{"compound": "Ti₆ZnGe", "space_group": "#225", "method": "r2SCAN meta-GGA", "enthalpy of formation [eV atom⁻¹]": -0.29}
{"compound": "Cs₂HfTe₆", "space_group": "#155", "method": "r2SCAN+rVV10", "enthalpy of formation [eV atom⁻¹]": -0.74}
{"compound": "Zn₅(ClO₄)(NO₃)₉", "space_group": "#1", "method": "r2SCAN+rVV10", "enthalpy of formation [eV atom⁻¹]": -0.57}
{"compound": "Ni2Ga3Sb2", "space_group": "R-3m", "method": "DFT (PBE)", "enthalpy of formation [eV atom⁻¹]": -0.21}
{"compound": "niobium oxytribromide", "space_group": "#5", "system": "nonmagnetic calculation", "method": "vdW-DF3-opt2", "enthalpy of formation [eV atom⁻¹]": -1.35, "experiment": "NbOBr3 (phase not stated): formation enthalpy = -747 kJ/mol (298 K)"}
{"compound": "Rb₂Mn₄S₅", "space_group": "#12", "method": "DFT (PBE)", "enthalpy of formation [eV atom⁻¹]": -0.88}
{"compound": "FeNiBe₄", "space_group": "#123", "method": "r2SCAN meta-GGA", "enthalpy of formation [eV atom⁻¹]": -0.20}
{"compound": "TiTa₂S₆", "space_group": "#162", "method": "DFT (PBE)", "enthalpy of formation [eV atom⁻¹]": -1.15}
{"compound": "Li₃Sr₂CaAs₃", "space_group": "#187", "method": "r2SCAN meta-GGA", "enthalpy of formation [eV atom⁻¹]": -1.16}
{"compound": "TiVCN", "space_group": "#123", "method": "r2SCAN meta-GGA", "enthalpy of formation [eV atom⁻¹]": -1.21}
{"compound": "BeCN₂", "space_group": "#131", "method": "DFT (PBE)", "enthalpy of formation [eV atom⁻¹]": -0.46}
{"compound": "NaBC2O6", "space_group": "I-42d", "method": "r2SCAN meta-GGA", "enthalpy of formation [eV atom⁻¹]": -1.76}
{"compound": "Co5NiPt2", "space_group": "Amm2", "method": "r2SCAN meta-GGA", "enthalpy of formation [eV atom⁻¹]": -0.11}
{"compound": "MgMn₄CoNi₄", "space_group": "#38", "method": "r2SCAN meta-GGA", "enthalpy of formation [eV atom⁻¹]": -0.25}
{"compound": "NiBe₇B₂", "space_group": "#139", "method": "r2SCAN meta-GGA", "enthalpy of formation [eV atom⁻¹]": -0.08}
{"compound": "Mg₃Nb₆O₁₁", "space_group": "#164", "system": "nonmagnetic calculation", "method": "DFT (PBE)", "enthalpy of formation [eV atom⁻¹]": -2.43}
{"compound": "BiTaO4", "space_group": "P21212", "method": "HSE06 hybrid DFT", "enthalpy of formation [eV atom⁻¹]": -2.11}
{"compound": "W₄Re₂BC₄", "space_group": "#166", "system": "nonmagnetic calculation", "method": "r2SCAN meta-GGA", "enthalpy of formation [eV atom⁻¹]": -0.08}
{"compound": "NaBSe2", "space_group": "Pmna", "method": "r2SCAN meta-GGA", "enthalpy of formation [eV atom⁻¹]": -0.62}
{"compound": "YOsGa", "space_group": "Pnma", "method": "r2SCAN meta-GGA", "enthalpy of formation [eV atom⁻¹]": -0.42}
{"compound": "SbAsS₃", "space_group": "#34", "method": "r2SCAN+rVV10", "enthalpy of formation [eV atom⁻¹]": -0.22}
{"compound": "Sc₃Cu₃Sb₄", "space_group": "#220", "method": "r2SCAN+rVV10", "enthalpy of formation [eV atom⁻¹]": -0.64}
{"compound": "NaMnBr₃", "space_group": "#148", "method": "r2SCAN+U", "enthalpy of formation [eV atom⁻¹]": -1.47}
{"compound": "CrBrF₂", "space_group": "#141", "method": "r2SCAN+U", "enthalpy of formation [eV atom⁻¹]": -2.33}
{"compound": "glaserite-type K₃YbV₂O₈", "method": "r2SCAN meta-GGA", "enthalpy of formation [eV atom⁻¹]": -2.72}
{"compound": "Cs₂AgLuBr₆", "space_group": "#225", "method": "HSE06 hybrid DFT", "enthalpy of formation [eV atom⁻¹]": -1.74}
{"compound": "PbVF₇", "space_group": "#6", "method": "r2SCAN+U", "enthalpy of formation [eV atom⁻¹]": -2.72}
{"compound": "Mg₂BeN₂", "space_group": "#72", "method": "r2SCAN meta-GGA", "enthalpy of formation [eV atom⁻¹]": -0.90}
{"compound": "HgAuBr₃", "space_group": "#9", "method": "r2SCAN+rVV10", "enthalpy of formation [eV atom⁻¹]": -0.30}
{"compound": "Mg₃Zn₃As₄", "space_group": "#156", "method": "r2SCAN+rVV10", "enthalpy of formation [eV atom⁻¹]": -0.51}
{"compound": "ZnAc₂O₂Br₄", "space_group": "#115", "method": "r2SCAN meta-GGA", "enthalpy of formation [eV atom⁻¹]": -2.52}
{"compound": "BaLaCrTcO₆", "space_group": "#216", "method": "r2SCAN meta-GGA", "enthalpy of formation [eV atom⁻¹]": -2.74}